First-principles data

Calculations on Sr3Al2S6 (space group I4/mmm, #139) with PBEsol yield a theoretical Eg of 0.00 eV.
Calculations on HfVGa (space group P4/nmm) with TM yield an electronic density of states near the Fermi level (within about 0.4 eV) of 0.835 states/eV per atom.